With PET-OMat-S (machine-learned potential), we obtain for rhombohedral HfNb2CrC4 [R3m] a formation enthalpy of -0.4 eV/atom.
Calculations on Sn3Ge7 [Cm] with PET-MAD-S 1.6 (machine-learned potential) yield a formation enthalpy of 0.1 eV/atom.
Calculations on orthorhombic ZrSiGe [F222] with MACE-MPA-0 (machine-learned potential) yield a formation enthalpy of -0.5 eV/atom.
With PET-MAD-S 1.6 (machine-learned potential), we obtain for orthorhombic In2BN2As [Imm2] a formation enthalpy of -0.2 eV/atom.
With PET-MAD-S 1.6 (machine-learned potential), we obtain for trigonal NbSi2CGe2 [P3m1] a formation enthalpy of 0.3 eV/atom.
With WC, we obtain for zeta-Fe2N-type W2C a formation enthalpy of -0.1 eV/atom. In the lab, W2C (phase not stated) shows a formation enthalpy of -6.3 kcal/mol, or -0.0911 eV/atom (298 K, combustion calorimetry).
Calculations on orthorhombic InSb [Cmcm] with DFT (PBE) yield a formation enthalpy of 0.0 eV/atom. In experiments on InSb (F-43m), the formation enthalpy is -7.44 kcal/mol (298 K).
Calculations on trigonal In3GaSe2S2 [P3m1] with PBE+D3(BJ) yield a formation enthalpy of -0.5 eV/atom.
Calculations on cubic AuAgO [F-43m] with DFT (PBE) yield a formation enthalpy of 0.5 eV/atom.
Calculations on trigonal CuCdFeF6 [P-31c] with PBE+U yield a formation enthalpy of -2.2 eV/atom.
With DFT (PBE), we obtain for rhombohedral Hg5S3Se2 [R3m] a formation enthalpy of -0.1 eV/atom.
Calculations on rhombohedral Ba2Zr2Ti3O12 [R-3] with DFT (PBEsol) yield a formation enthalpy of -3.2 eV/atom.
With DFT (PBEsol), we obtain for KLaHfSnO6 [F-43m] a formation enthalpy of -2.7 eV/atom.
With DFT (PBEsol), we obtain for hexagonal Pd2TeSe [P-6m2] (remark: doubtful) a formation enthalpy of 0.0 eV/atom.
Calculations on trigonal HfMoC [P3m1] with MS2 (remark: doubtful: it includes the strain energy of another functional's geometry) yield a formation enthalpy of -0.4 eV/atom.
Calculations on hexagonal MoSeTe [P-6m2] with DFT-LDA yield a formation enthalpy of -0.5 eV/atom.
With MACE-MPA-0 (machine-learned potential), we obtain for orthorhombic Na2GeO3 [Cmc21] a formation enthalpy of -1.9 eV/atom.
Calculations on AuPd2Sn [Ama2] with SevenNet-l3i5 (machine-learned potential) yield a formation enthalpy of -0.4 eV/atom.
Calculations on orthorhombic Si2As2O [Cmc21] with SevenNet-0+D3(BJ) (machine-learned potential) (remark: doubtful: it relaxed to a cell whose proportions differ from the given one's by over 8%) yield a formation enthalpy of -0.6 eV/atom.
Calculations on trigonal ScAl5N6 [P3m1] with DFT-LDA (remark: doubtful: it includes the strain energy of another functional's geometry) yield a formation enthalpy of -1.7 eV/atom.
With WC, we obtain for hexagonal Ti2Co2GeSi [P-6] (remark: doubtful: it includes the strain energy of another functional's geometry) a formation enthalpy of -0.8 eV/atom.
With DFT (PBEsol), we obtain for tetragonal Pb2TiSnO6 [P4/mmm] a formation enthalpy of -1.9 eV/atom.
Calculations on cubic AuCu2In [F-43m] with r2SCAN+rVV10 (remark: doubtful: it includes the strain energy of another functional's geometry) yield a formation enthalpy of 0.0 eV/atom.
With DFT-LDA, we obtain for orthorhombic Ag2GeO3 [Cmc21] (remark: doubtful: it includes the strain energy of another functional's geometry) a formation enthalpy of -1.0 eV/atom.